Calculated properties

PBEsol+SOC run on tetragonal NiCo2Y3 in P4/mmm, tetragonal finished: density of states within about 0.4 eV of the Fermi level = 0.694 states/eV per atom, largest spin moment on one atom = 0.823 μB, largest orbital moment on one atom, in size = 0.054 μB
DFT (PBEsol) run on cubic Al4Rh3Cu in Im-3m, cubic finished: density of states within about 0.4 eV of the Fermi level = 0.428 states/eV per atom, shear modulus (Hill average) = 46.21 GPa, Young's modulus (Hill average) = 128.3 GPa, highest zone-centre vibration of the computed cell = 338.8 cm⁻¹, Poisson's ratio (Hill average) = 0.388
r2SCAN+rVV10 run on tetragonal Cd5ZnNi4Pd2 in I4/mmm, tetragonal finished: density of states within about 0.4 eV of the Fermi level = 0.400 states/eV per atom, energy of mixing from PdNi2Zn3 and PdNi2Cd3 in the P4/mmm structure = 10.85 meV/atom
r2SCAN-L run on monoclinic NiPtAl4 in P2/m, monoclinic finished: density of states within about 0.4 eV of the Fermi level = 0.339 states/eV per atom
MS-PBEl run on tetragonal ZnAlCu2Mg8 in P422, tetragonal, +1% uniaxial strain along [001] finished: density of states within about 0.4 eV of the Fermi level = 0.364 states/eV per atom, energy relative to the unstrained cell = 0.355 meV/atom, uniaxial stress, positive in tension = 0.851 GPa
HSE06 hybrid DFT run on rhombohedral SnIn5Ni6 in R32, rhombohedral finished: density of states within about 0.4 eV of the Fermi level = 0.349 states/eV per atom
GAM run on NaCl-type GaP finished: density of states within about 0.4 eV of the Fermi level = 0.485 states/eV per atom, highest zone-centre vibration of the computed cell = 248.3 cm⁻¹
HSE12s run on orthorhombic InCu2Ba in Pmma, orthorhombic finished: density of states within about 0.4 eV of the Fermi level = 0.499 states/eV per atom
r2SCAN meta-GGA run on monoclinic Sn3InLu2O6 in C2/m, monoclinic finished: density of states within about 0.4 eV of the Fermi level = 0.124 states/eV per atom
r2SCAN meta-GGA run on MgAgSb in F-43m finished: density of states within about 0.4 eV of the Fermi level = 0.117 states/eV per atom, highest zone-centre vibration of the computed cell = 187.5 cm⁻¹
HSE12 run on monoclinic Lu6As2PSb3 in C2/m, monoclinic finished: density of states within about 0.4 eV of the Fermi level = 0.088 states/eV per atom
rVV10 run on monoclinic TaZrSe4 in C2/m, monoclinic finished: density of states within about 0.4 eV of the Fermi level = 0.403 states/eV per atom, highest zone-centre vibration of the computed cell = 264.4 cm⁻¹
DFT (PBEsol) run on tetragonal Sn2LaSb in P4/mmm, tetragonal finished: density of states within about 0.4 eV of the Fermi level = 0.639 states/eV per atom
r2SCAN meta-GGA run on TaNi6Si4 in P-6m2 finished: density of states within about 0.4 eV of the Fermi level = 0.446 states/eV per atom
HISS run on trigonal Ir6CoFe2 in P-31m, trigonal finished: density of states within about 0.4 eV of the Fermi level = 0.482 states/eV per atom, spin polarisation near the Fermi level = 7.69 %, highest zone-centre vibration of the computed cell = 308.4 cm⁻¹, largest spin moment on one atom = 3.648 μB
AM05 run on orthorhombic InCu2Ca in Pmma, orthorhombic finished: density of states within about 0.4 eV of the Fermi level = 0.423 states/eV per atom